Calculated properties

Formula & Symmetry & Functional & Formation enthalpy [eV per atom] \\
\hline
CuHgNaS4Si & No. 82 & mBEEF & -0.65 \\